Simulation summary

When rhombohedral Y2BiTe (R-3m, #166) is calculated with PBEsol, the elastic constant C13 is 50.79 GPa, the elastic constant C33 is 87.74 GPa, the elastic constant C44 is 54.00 GPa, the Poisson's ratio (Hill average) is 0.277, the longitudinal speed of sound in a polycrystal is 3.842 km/s and the transverse speed of sound in a polycrystal is 2.135 km/s.

We ran LDA on rhombohedral Ga3AlN3P (R3m, #160) and found that its elastic constant C13 is 76.18 GPa, its elastic constant C33 is 310.8 GPa, its elastic constant C44 is 74.32 GPa, its Poisson's ratio (Hill average) is 0.264 and its Vickers hardness (empirical estimate) is 13.13 GPa.

We ran PBEsol on rhombohedral Fe4CoAl2 (R-3m, #166) and found that its elastic constant C13 is 78.81 GPa, its elastic constant C33 is 379.7 GPa, its elastic constant C44 is 84.11 GPa, its largest spin moment on one atom is 2.085 μB, its Poisson's ratio (Hill average) is 0.274 and its longitudinal speed of sound in a polycrystal is 6.564 km/s.

When Rh4CoAl5 (P4/mmm) is calculated with PBEsol, the elastic constant C13 is 139.4 GPa, the elastic constant C33 is 349.0 GPa, the elastic constant C44 is 124.4 GPa, the largest spin moment on one atom is 0.331 μB, the Poisson's ratio (Hill average) is 0.268 and the longitudinal speed of sound in a polycrystal is 6.769 km/s.

We ran PBEsol on rhombohedral CsTlCl2 (R3m, #160) and found that its elastic constant C13 is 15.11 GPa, its elastic constant C33 is 30.45 GPa, its elastic constant C44 is 10.96 GPa and its Poisson's ratio (Hill average) is 0.339.

We ran PBEsol on tetragonal FeCo5Zn2 (I4/mmm, #139) and found that its elastic constant C13 is 180.7 GPa, its elastic constant C33 is 215.6 GPa, its elastic constant C44 is 141.6 GPa, its largest spin moment on one atom is 2.627 μB, its Poisson's ratio (Hill average) is 0.339 and its longitudinal speed of sound in a polycrystal is 5.653 km/s.

We ran PBEsol on tetragonal RhCo8 (I4/mmm, #139) and found that its elastic constant C13 is 191.4 GPa, its elastic constant C33 is 325.2 GPa, its elastic constant C44 is 163.0 GPa, its largest spin moment on one atom is 1.691 μB, its Poisson's ratio (Hill average) is 0.292 and its longitudinal speed of sound in a polycrystal is 6.352 km/s.

We ran PBEsol on NaLiBe2As2 (P-3m1) and found that its elastic constant C13 is 13.55 GPa, its elastic constant C33 is 45.18 GPa, its elastic constant C44 is 20.44 GPa, its Poisson's ratio (Hill average) is 0.196, its longitudinal speed of sound in a polycrystal is 5.430 km/s and its transverse speed of sound in a polycrystal is 3.339 km/s.

When trigonal FeNiTe (P-3m1, #164) is calculated with r2SCAN+rVV10, the elastic constant C13 is 17.28 GPa, the elastic constant C33 is 50.36 GPa, the elastic constant C44 is 16.63 GPa, the orbital moment of the most magnetic element is 0.053 μB and the Poisson's ratio (Hill average) is 0.286.

When tetragonal ordered CuIn0.5Al0.5Te2 (I-42m, #121) is calculated with PBEsol, the elastic constant C13 is 44.82 GPa, the elastic constant C33 is 75.24 GPa, the elastic constant C44 is 31.08 GPa, the Poisson's ratio (Hill average) is 0.315, the longitudinal speed of sound in a polycrystal is 3.851 km/s and the transverse speed of sound in a polycrystal is 2.001 km/s.

We ran PBEsol on tetragonal Zr2VMnGe2 (P-4m2, #115) (remark: doubtful) and found that its elastic constant C13 is 86.35 GPa, its elastic constant C33 is 289.3 GPa, its elastic constant C44 is 77.56 GPa, its largest spin moment on one atom is 1.946 μB and its Poisson's ratio (Hill average) is 0.289.

When tetragonal FePt4Ni4 (I4/mmm, #139) is calculated with PBEsol, the elastic constant C13 is 199.9 GPa, the elastic constant C33 is 342.1 GPa, the elastic constant C44 is 145.3 GPa, the largest spin moment on one atom is 3.008 μB, the Poisson's ratio (Hill average) is 0.315 and the longitudinal speed of sound in a polycrystal is 4.987 km/s.

When tetragonal Ti2ZnSn (I4/mmm, #139) is calculated with PBEsol, the elastic constant C13 is 93.23 GPa, the elastic constant C33 is 182.8 GPa, the elastic constant C44 is 103.0 GPa, the Poisson's ratio (Hill average) is 0.269, the longitudinal speed of sound in a polycrystal is 5.464 km/s and the transverse speed of sound in a polycrystal is 3.071 km/s.

When Mn5Si (P4/mmm) is calculated with PBEsol, the elastic constant C13 is 226.2 GPa, the elastic constant C33 is 345.2 GPa, the elastic constant C44 is 183.0 GPa, the largest spin moment on one atom is 1.019 μB, the Poisson's ratio (Hill average) is 0.293 and the longitudinal speed of sound in a polycrystal is 7.426 km/s.

We ran PBEsol on Mg2SnSiP4 (I-4) and found that its elastic constant C13 is 56.89 GPa, its elastic constant C33 is 80.27 GPa, its elastic constant C44 is 41.89 GPa, its Poisson's ratio (Hill average) is 0.313, its longitudinal speed of sound in a polycrystal is 6.028 km/s and its transverse speed of sound in a polycrystal is 3.146 km/s.

We ran PBEsol on tetragonal ordered Ba0.25Sr0.75S (P4/mmm, #123) and found that its elastic constant C13 is 18.30 GPa, its elastic constant C33 is 116.7 GPa, its elastic constant C44 is 23.33 GPa, its Poisson's ratio (Hill average) is 0.244, its longitudinal speed of sound in a polycrystal is 4.872 km/s and its transverse speed of sound in a polycrystal is 2.835 km/s.